According to mBEEF, Al$_2$CuAg$_3$ in Pm has a DOS near E$_F$ (about ±0.2 eV) of 0.238 states/eV per atom.
At the LDA level, SnZrSe$_2$Te$_2$ in P3m1 shows a DOS near E$_F$ (about ±0.2 eV) of 0.301 states/eV per atom.